| Compound | Symmetry | Theory | Bulk modulus [GPa] |
|---|---|---|---|
| NiPt3Si4 | P21/m | DFT-PBEsol | 195 |